First-principles data

1. ZnSi2C4 [R-3m]: r²SCAN magnetization M 0.0 μ_B/atom
2. WBe2B2 [P-3m1]: r²SCAN magnetization M 0.0 μ_B/atom
3. RbBiZnTe3 [Cmcm]: r2SCAN+rVV10 magnetization M 0.0 μ_B/atom
4. Pt4SeS3 [I-42m]: r²SCAN magnetization M 0.0 μ_B/atom
5. ZrAsS [P4/nmm]: r²SCAN magnetization M 0.0 μ_B/atom
6. Zr(CN2)2 [Pbcn]: r2SCAN+D4 magnetization M 0.0 μ_B/atom
7. K3PtH6 [Fm-3m]: r²SCAN magnetization M 0.0 μ_B/atom
8. Al2S3 [R-3c]: r²SCAN magnetization M 0.0 μ_B/atom
9. KBaBi [P63/mmc]: HSE06 magnetization M 0.0 μ_B/atom
10. LaPaN2Se [Cm]: r2SCAN+rVV10 magnetization M 0.0 μ_B/atom
11. Rb2PtI4 [P4/mmm]: r2SCAN+rVV10 magnetization M 0.0 μ_B/atom
12. BiTeBr [P3m1]: HSE06+D3 magnetization M 0.0 μ_B/atom
13. ScZr2C3 [P-3m1]: r²SCAN magnetization M 0.0 μ_B/atom
14. cubic YOF [F-43m]: HSE06 magnetization M 0.0 μ_B/atom
15. LaCdAsO [P4/nmm]: r²SCAN magnetization M 0.0 μ_B/atom
16. Na3YF6 [Pc]: r²SCAN magnetization M 0.0 μ_B/atom